Calculated properties

When the molybdenum platinum nickel silicide Mo$_{2}$Pt$_{4}$NiSi$_{5}$ (Pm) is calculated with DFT (PBEsol), the E$_{f}$ is -0.53 eV/atom.
When a two-dimensional (2D) nanosheet of 2H-WSSe (1 layer) is calculated with DFT-LDA (remark: doubtful: it includes the strain energy of another functional's geometry), the E$_{f}$ is -0.76 eV/atom.
When the yttrium lutetium scandium oxide YLuSc$_{2}$O$_{6}$ (R3) is calculated with MACE-MPA-0 (machine-learned potential), the E$_{f}$ is -3.69 eV/atom.
When Pb$_{4}$Zr$_{2}$HfTiO$_{12}$ (Amm2) is calculated with DFT (PBEsol), the E$_{f}$ is -2.49 eV/atom.